We ran DFT-r2SCAN on the Ir_Cu-N_i pair in Cu [Fm-3m] (108-site supercell, 3.16 Å apart, sharing 3 host neighbours, N beside 6 Cu) and found that its change in total relaxation volume on association of the two defects is -0.5 Å³, its max. displacement of a matrix atom is 0.14 angstrom, its QTAIM atomic charge q(Ir) is -0.67 e, its d_min(Ir-Cu) is 2.53 angstrom, its offset Δr(Ir) from the lattice site is 0.06 angstrom and its QTAIM atomic charge q(N) is -1.18 e.
When interstitial O paired with F sitting off-centre in the Ru vacancy in RuAl [Pm-3m] (CsCl type structure, 108-site supercell, 2.50 Å apart, sharing no host neighbours, F beside 2 Al and 1 Ru, O beside 2 Al and 1 Ru) is calculated with DFT-r2SCAN, the change in total relaxation volume on association of the two defects is -1.2 Å³, the max. displacement of a matrix atom is 0.29 angstrom, the QTAIM atomic charge q(F) is -0.93 e, the d_min(F-Al) is 1.97 angstrom, the offset Δr(F) from the lattice site is 0.96 angstrom and the QTAIM atomic charge q(O) is -1.42 e.
We ran DFT-r2SCAN on the Mn_Cu-H_i pair in CuAl2 [I4/mcm] (θ phase structure, 96-site supercell, 1.60 Å apart, sharing 3 host neighbours, H beside 3 Al) and found that its change in total relaxation volume on association of the two defects is -4.3 Å³, its max. displacement of a matrix atom is 0.17 angstrom, its QTAIM atomic charge q(Mn) is -1.54 e, its d_min(Mn-Cu) is 2.43 angstrom, its offset Δr(Mn) from the lattice site is 0.08 angstrom and its QTAIM atomic charge q(H) is -0.92 e.
We ran DFT-r2SCAN on the Si_Ru-O_i pair in Ru [P63/mmc] (96-site supercell, 3.19 Å apart, sharing 2 host neighbours, O beside 4 Ru) and found that its change in total relaxation volume on association of the two defects is 0.1 Å³, its max. displacement of a matrix atom is 0.37 angstrom, its QTAIM atomic charge q(Si) is 0.31 e, its d_min(Si-Ru) is 2.59 angstrom, its offset Δr(Si) from the lattice site is 0.08 angstrom and its QTAIM atomic charge q(O) is -0.96 e.
We ran DFT-r2SCAN on the Mn_Co-H_i pair in Co [Fm-3m] (108-site supercell, 1.84 Å apart, sharing 4 host neighbours, H beside 5 Co) and found that its change in total relaxation volume on association of the two defects is -0.1 Å³, its max. displacement of a matrix atom is 0.06 angstrom, its QTAIM atomic charge q(Mn) is 0.52 e, its d_min(Mn-Co) is 2.50 angstrom, its offset Δr(Mn) from the lattice site is 0.05 angstrom and its QTAIM atomic charge q(H) is -0.36 e.
When a pair of boron and oxygen interstitials in Mo [Im-3m] (108-site supercell, 2.84 Å apart, sharing 2 host neighbours, B beside 6 Mo, O beside 4 Mo) is calculated with DFT-r2SCAN, the change in total relaxation volume on association of the two defects is 0.0 Å³, the max. displacement of a matrix atom is 0.42 angstrom, the QTAIM atomic charge q(B) is -0.99 e, the d_min(B-Mo) is 2.00 angstrom, the QTAIM atomic charge q(O) is -1.25 e and the d_min(O-Mo) is 1.95 angstrom.
We ran DFT-r2SCAN on the substitutional In-Mn pair (both on Ag sites) in Ag [Fm-3m] (108-site supercell, 2.97 Å apart, on lattice sites 2.90 Å apart, sharing 4 host neighbours) and found that its change in total relaxation volume on association of the two defects is 0.4 Å³, its max. displacement of a matrix atom is 0.03 angstrom, its QTAIM atomic charge q(In) is 0.38 e, its d_min(In-Ag) is 2.91 angstrom, its offset Δr(In) from the lattice site is 0.02 angstrom and its QTAIM atomic charge q(Mn) is 0.78 e.